[HSEsol] V2MoGe2 in #127, biaxial ε∥ = -1%, (110) plane: density of states N(E) averaged over approximately EF ± 0.2 eV = 0.519 states/eV per atom, total energy per atom referenced to zero strain = 3.205 meV/atom, average in-plane stress (σxx + σyy)/2 (tensile > 0) = -3.848 GPa
[PET-OMat-S (machine-learned potential)] CeAsSb in #129: bulk modulus B = 71 GPa